Ba3FeGe5O14 (space group C2, monoclinic)
functional: r2SCAN+U
energy above the convex hull: 11 meV/atom
ρ: 5.21 g/cc